formula, symmetry, case, theory, remark, electronic density of states near the Fermi level (within about 0.4 eV) [states/eV per atom]
ordered TiBr1.5Cl0.5I, "Pm, monoclinic", -, DFT-LDA, "doubtful: the cells may differ in a second way, such as a distortion that only some of them made, so their differences needn't come from the stated change", 1.010
Zr4IrPtNi2Ge8, "Cm, monoclinic", -, DFT-LDA, -, 0.412
MgY2AlN, "P4/mmm, tetragonal", "O-on-N substitution, 1 in 8", DFT (PBEsol), -, 0.268
In3AsSb2, "P1, triclinic", "neutral antisite Sb on the In sublattice (next to 3 As, 2 In and 1 Sb), 36-atom cell", r2SCAN meta-GGA, -, 0.386
anti-CdI2-type Ti2O, -, -, GFN1-xTB (tight binding), -, 2.717
LaPd4AlIn, "I-4m2, tetragonal", -, rSCAN, -, 0.411
ordered Sn0.125Si0.875, "P21/m, monoclinic", -, DFT (PBEsol), -, 0.148
BaIrP, "P213, cubic", "Se-on-P substitution, 1 in 8", HSE06 hybrid DFT, -, 0.200